First-principles data

## Na3Cd2Cl7 (space group Cmc21)
r2SCAN meta-GGA results
distance to the convex hull: 21 meV atom⁻¹
atomization energy per atom: 2.93 eV per atom
mass density: 3.13 g/cm3

## ScHf4NbSi4 (space group P4/m)
r2SCAN meta-GGA results
partial DOS of Sc 3d states at EF per eV and Sc atom: 1.31
partial DOS of Hf 5d states at EF per eV and Hf atom: 0.77
partial DOS of Nb 4d states at EF per eV and Nb atom: 0.81
partial DOS of Si 3p states at EF per eV and Si atom: 0.11

## MgVBr4 (space group P2/m)
HSE06 hybrid DFT results
calculated bandgap: 4.34 eV

## SrLaS2F (space group P4/nmm)
r2SCAN meta-GGA results
effective hole mass parallel to the ab plane: 1.2 m_e